Computed values

rutile TiO2 (space group P4_2/mnm, #136), Co on the Ti site (Co_Ti), spin-polarized, total moment 1 μB at charge state 0 and 2 μB at charge state -1, not the lowest-energy structure but a metastable one at charge state -1 by DD-r²SCAN (remark: the same atoms are lower as another defect; a lower electronic state was found; depends on the cell's size; the host also self-traps holes; such values missed their lab check) → E_abs for hole photoemission to the valence band from q = 0 (vertical) 1.96 eV